DFT results

formula	symmetry	case	method	remark	result
rhombohedral In$_4$GaAs$_2$P$_3$	R3m, No. 160	-	optB88-vdW	doubtful: it includes the strain energy of another functional's geometry	formation energy -0.2 eV per atom
trigonal Cd$_2$Hg$_2$SeTe$_3$	P3m1, No. 156	-	r2SCAN	-	lattice constant a 4.572 Å; lattice constant c 14.98 Å; density 6.658 g/cm³; mean distance to the nearest neighbour 2.778 Å
orthorhombic TaNbRuN$_3$	Amm2, No. 38	-	HSEsol	-	calculated band gap 0.0 eV
cubic AgZnSn	F$\bar{4}$3m, No. 216	-	TPSS	-	volume 21 Å³ per atom
zinc-blende cadmium selenide	-	+2.4% biaxial strain in the (110) plane, other dimensions held	PBEsol	-	energy relative to the unstrained cell 11.12 meV/atom; mean in-plane stress, positive in tension 2.535 GPa
HfFeGa5	P4/mmm	-	PET-OMAD-S (machine-learned potential)	-	lowest optical phonon at the zone centre (negative if imaginary) 84.39 cm⁻¹
orthorhombic Ca$_6$Ni$_3$Pd$_2$Rh	Immm, No. 71	-	BLYP	doubtful: it includes the strain energy of another functional's geometry	energy of mixing from Ca2NiPd and Ca2NiRh in the Fm-3m structure 3.445 meV/atom
hexagonal ScZr$_5$	P$\bar{6}$2m, No. 189	-	HSE06	-	elastic constant C33 169.8 GPa; elastic constant C44 52.14 GPa; Poisson's ratio (Hill average) 0.247; longitudinal speed of sound in a polycrystal 5.310 km/s; transverse speed of sound in a polycrystal 3.076 km/s; elastic Debye temperature 354.4 K